{"formula": "β-Si3N4(10-10) with 4.5 NH2 and 4.5 NH per nm²", "case": "surface Si atom (bonded to 3 N, and to O of the adsorbate; 1.8 Å below the adsorbate-free surface's top heavy atom) beside reacted O3 (split into H2NO (with NH2 from the slab, with no bond to the surface) and O2 (on Si)), coverage 0.76 per nm²", "xc": "r2SCAN+rVV10", "remark": "other products may be lower", "shortest bond length Si-N [Å]": 1.71, "longest bond length Si-N [Å]": 1.72, "bond length Si-O (to the adsorbate) [Å]": 1.70}